{"formula": "thallium praseodymium molybdenum oxide TlPrMo2O8", "sg": "#126", "xc": "r2SCAN shifted to the HSE06 gap", "refractive index at 589 nm (E ⊥ c)": 2.13, "refractive index at 589 nm for light polarized along c": 2.17}
{"formula": "Mg3CrN4", "sg": "Pmn21", "xc": "r2SCAN shifted to the HSE06 gap", "refractive index along the a axis at 589 nm": 2.63, "b-axis refractive index at 589 nm": 2.60, "refractive index at 589 nm for light polarized along c": 2.61}
{"formula": "C9H8CuN4O3", "sg": "#2", "xc": "r2SCAN+rVV10 shifted to the HSE06 gap", "refractive index at 589 nm for light polarized at 32° to b": 1.54, "refractive index n at 17° from [100] (λ = 589 nm)": 1.73, "principal index of refraction at λ = 589 nm with vibration direction 46° from c": 2.05}
{"formula": "SbOCl", "sg": "#14", "xc": "r2SCAN shifted to the HSE06 gap", "refractive index n at 35° from [100] (λ = 589 nm)": 2.05, "b-axis refractive index at 589 nm": 2.10, "principal index of refraction at λ = 589 nm with vibration direction 48° from c": 2.13}
{"formula": "rubidium thallium lanthanum oxide Rb4TlLa3O8", "sg": "#166", "xc": "r2SCAN shifted to the HSE06 gap", "refractive index at 589 nm (E ⊥ c)": 2.06, "refractive index at 589 nm for light polarized along c": 1.93}
{"formula": "calcium iron chromium oxide Ca4Fe3CrO10", "sg": "#14", "xc": "r2SCAN+U shifted to the HSE06 gap", "b-axis refractive index at 589 nm": 2.08, "refractive index n at 14° from [100] (λ = 589 nm)": 2.09, "principal index of refraction at λ = 589 nm with vibration direction 34° from c": 2.11}
{"formula": "chromium selenide Cr2Se9", "sg": "#15", "xc": "r2SCAN+rVV10 shifted to the HSE06 gap", "b-axis refractive index at 589 nm": 3.50, "refractive index at 589 nm nearly normal to the bc plane": 4.14, "principal index of refraction at λ = 589 nm with vibration direction 10° from c": 4.17}
{"formula": "Cs2K2OBr2", "sg": "I4/mmm", "xc": "r2SCAN+rVV10 shifted to the HSE06 gap", "refractive index at 589 nm (E ⊥ c)": 1.67, "refractive index at 589 nm for light polarized along c": 1.81}
{"formula": "Sr7SnN6", "sg": "Pbcn", "xc": "r2SCAN shifted to the HSE06 gap", "refractive index along the a axis at 589 nm": 2.65, "b-axis refractive index at 589 nm": 2.64, "refractive index at 589 nm for light polarized along c": 2.65}
{"formula": "CoCrSbO6", "sg": "P42nm", "xc": "r2SCAN+U shifted to the HSE06 gap", "refractive index at 589 nm (E ⊥ c)": 2.72, "refractive index at 589 nm for light polarized along c": 2.98}
{"formula": "sodium lead uranium telluride Na2Pb3UTe6", "sg": "#12", "xc": "r2SCAN+rVV10 shifted to the HSE06 gap", "refractive index n at 15° from [100] (λ = 589 nm)": 3.56, "b-axis refractive index at 589 nm": 3.60, "principal index of refraction at λ = 589 nm with vibration direction 34° from c": 3.84}
{"formula": "Tl2U3O8(IO3)4", "sg": "P-1", "xc": "r2SCAN shifted to the HSE06 gap + spin-orbit coupling", "n(589 nm, E ⊥ ab)": 1.95, "refractive index n at 28° from [100] (λ = 589 nm)": 2.08, "refractive index at 589 nm for light polarized at 30° to b": 2.10}
{"formula": "At2Cl", "sg": "C2", "xc": "r2SCAN shifted to the HSE06 gap + spin-orbit coupling", "refractive index n at 5° from [100] (λ = 589 nm)": 2.34, "b-axis refractive index at 589 nm": 3.68, "refractive index at 589 nm nearly normal to the ab plane": 4.12}
{"formula": "Ruddlesden–Popper FeSr2O3F", "xc": "r2SCAN+U shifted to the HSE06 gap", "refractive index at 589 nm (E ⊥ c)": 1.97, "refractive index at 589 nm for light polarized along c": 1.88}
{"formula": "potassium cobalt cadmium hydride KCoCdH6", "sg": "#149", "xc": "r2SCAN shifted to the HSE06 gap", "refractive index at 589 nm (E ⊥ c)": 1.94, "refractive index at 589 nm for light polarized along c": 1.76}
{"formula": "C10H14ClN5O4", "sg": "#11", "xc": "r2SCAN+rVV10 shifted to the HSE06 gap", "principal index of refraction at λ = 589 nm with vibration direction 54° from c": 1.54, "b-axis refractive index at 589 nm": 1.88, "refractive index n at 34° from [100] (λ = 589 nm)": 1.95}
{"formula": "Al2TeS4", "sg": "I4/m", "xc": "r2SCAN shifted to the HSE06 gap", "refractive index at 589 nm (E ⊥ c)": 2.96, "refractive index at 589 nm for light polarized along c": 2.21}
{"formula": "nickel fluoride NiF3", "sg": "#5", "xc": "r2SCAN+U shifted to the HSE06 gap", "refractive index n at 30° from [100] (λ = 589 nm)": 2.14, "b-axis refractive index at 589 nm": 2.44, "principal index of refraction at λ = 589 nm with vibration direction 32° from c": 3.32}
{"formula": "cesium lead indium chloride CsPbInCl6", "sg": "#149", "xc": "r2SCAN+rVV10 shifted to the HSE06 gap", "refractive index at 589 nm (E ⊥ c)": 1.77, "refractive index at 589 nm for light polarized along c": 1.74}
{"formula": "yttrium iron chloride Y7FeCl12", "sg": "#148", "xc": "r2SCAN+rVV10 shifted to the HSE06 gap", "refractive index at 589 nm (E ⊥ c)": 2.61, "refractive index at 589 nm for light polarized along c": 2.40}
{"formula": "Cs2LiGaBi2", "sg": "Ibam", "xc": "r2SCAN+rVV10 shifted to the HSE06 gap", "refractive index along the a axis at 589 nm": 4.34, "b-axis refractive index at 589 nm": 3.53, "refractive index at 589 nm for light polarized along c": 4.21}
{"formula": "CsCoCl3·2H2O", "sg": "#54", "xc": "r2SCAN+U shifted to the HSE06 gap", "refractive index along the a axis at 589 nm": 1.71, "b-axis refractive index at 589 nm": 1.64, "refractive index at 589 nm for light polarized along c": 1.67}
{"formula": "C24H22CoN8O4S2", "sg": "#2", "xc": "r2SCAN+rVV10 shifted to the HSE06 gap", "refractive index n at 7° from [100] (λ = 589 nm)": 1.66, "refractive index at 589 nm for light polarized at 20° to b": 1.86, "principal index of refraction at λ = 589 nm with vibration direction 19° from c": 1.97}
{"formula": "MgSn2Br6", "sg": "C2/m", "xc": "r2SCAN+rVV10 shifted to the HSE06 gap", "principal index of refraction at λ = 589 nm with vibration direction 21° from c": 2.28, "b-axis refractive index at 589 nm": 2.37, "refractive index n at 20° from [100] (λ = 589 nm)": 2.38}
{"formula": "NiCsPS4", "sg": "#140", "xc": "r2SCAN+rVV10 shifted to the HSE06 gap", "refractive index at 589 nm (E ⊥ c)": 1.88, "refractive index at 589 nm for light polarized along c": 2.26}
{"formula": "ordered Ba0.25Ca0.75Se", "sg": "#194", "xc": "r2SCAN+rVV10 shifted to the HSE06 gap", "refractive index at 589 nm (E ⊥ c)": 2.35, "refractive index at 589 nm for light polarized along c": 2.41}
{"formula": "gold titanium fluoride AuTiF6", "sg": "#2", "xc": "r2SCAN+U+rVV10 shifted to the HSE06 gap", "refractive index at 589 nm for light polarized at 54° to b": 1.69, "principal index of refraction at λ = 589 nm with vibration direction 25° from c": 1.84, "refractive index n at 28° from [100] (λ = 589 nm)": 1.86}
{"formula": "CsMnFeCl6", "sg": "P312", "xc": "r2SCAN+U+rVV10 shifted to the HSE06 gap", "refractive index at 589 nm (E ⊥ c)": 1.92, "refractive index at 589 nm for light polarized along c": 1.81}
{"formula": "Zn3TeO6", "sg": "#15", "xc": "r2SCAN shifted to the HSE06 gap", "refractive index at 589 nm normal to the bc plane": 1.93, "b-axis refractive index at 589 nm": 1.95, "refractive index at 589 nm for light polarized along c": 1.96}
{"formula": "Ag3Br2Cl3", "sg": "#8", "xc": "r2SCAN+rVV10 shifted to the HSE06 gap", "refractive index n at 31° from [100] (λ = 589 nm)": 0.54, "principal index of refraction at λ = 589 nm with vibration direction 32° from c": 0.76, "b-axis refractive index at 589 nm": 1.91}
{"formula": "Na2Sr5Cl12", "sg": "C2/m", "xc": "r2SCAN+rVV10 shifted to the HSE06 gap", "b-axis refractive index at 589 nm": 1.66, "refractive index along the a axis at 589 nm": 1.67, "n(589 nm, E ⊥ ab)": 1.68}
{"formula": "CuCsBrF2", "sg": "#63", "xc": "r2SCAN shifted to the HSE06 gap", "refractive index along the a axis at 589 nm": 2.14, "b-axis refractive index at 589 nm": 1.69, "refractive index at 589 nm for light polarized along c": 2.11}